Calculated properties

LDA gives the (11-20) surface of WC-type NbN [P-6m2] (8.7 Å film) a surface energy of 3.4 J/m². PBE predicts that rhombohedral GaCu$_{2}$Sr [R$\bar{3}$m] (remark: doubtful: it includes the strain energy of another functional's geometry) has an energy of formation of -0.2 eV per atom. LDA predicts that a two-dimensional structure of MnP$_{2}$SnSe$_{4}$S$_{2}$ has a net moment of 0.5 μB per atom. PBEsol predicts that the Pb$_\text{Ga}$ defect (next to 2 N) in orthorhombic Ga$_{4}$NAs$_{2}$Sb [Pmm2] (1 in 16) has a density of states within about 0.4 eV of the Fermi level of 0.085 states/eV per atom. r2SCAN gives the (100) surface of Nb4CN2 [I4/mmm] (4.4 Å film) a work function of 3.2 eV. LDA predicts that the Nb$_\text{Cr}$ defect in L21 Co$_{2}$CrSi (1 in 8) (remark: doubtful: it includes the strain energy of another functional's geometry) has a substitution energy of -0.1 eV. PBEsol+D3 gives a (11$\bar{2}$0) slab of trigonal HgCd$_{2}$SeTe$_{2}$ [P3m1] (9.0 Å film) an electron affinity of 4.2 eV. PBEsol predicts that the (110) surface of MgSc2Al [Fm-3m] (4.9 Å film) has a work function of 4.0 eV.